First-principles data

C12H28N6NiO6 [P-1] was studied in r2SCAN+rVV10, where its elastic stiffness constant C44 equals 11.4 GPa, its elastic stiffness constant C55 equals 7.6 GPa, its elastic stiffness constant C66 equals 5.6 GPa, its elastic stiffness constant C14 equals -1.5 GPa, its elastic stiffness constant C15 equals -1.8 GPa and its elastic stiffness constant C16 equals -1.7 GPa.

Within r2SCAN, tetragonal SrC2 [No. 139] (remark: elastically unstable) is found to have a mass density of 3.24 g/cc. When it is measured, the density is 3.2 g/cm³ (tetragonal).